With TASK, we obtain for an As dangling bond (backed by two Ga and one As) with S in place of the As near the interface of Al2O3 on As-terminated GaAs(001) (1.2 Å into the GaAs from interface 2, the lower As-terminated (001) face of GaAs against Al2O3) (remark: one site in one model; the same calculation in HSE06 missed its lab check) a defect transition level (0/-1) above E$_V$ of GaAs of 0.60 eV and a defect transition level (-1/-2) above E$_V$ of GaAs of 1.01 eV.
With TASK, we obtain for oxygen vacancy near the interface of (110)-oriented GaAs with HfO$_2$ (0.0 Å into the GaAs from interface 1, the upper (110) face of GaAs against HfO2, at a site bonded to 1 Ga + 1 Hf) (remark: one site in one model; a metastable level in HSE06; the same calculation in HSE06 missed its lab check) a defect transition level (0/-1) above E$_V$ of GaAs of 1.17 eV and a defect transition level (-1/-2) above E$_V$ of GaAs of 1.29 eV.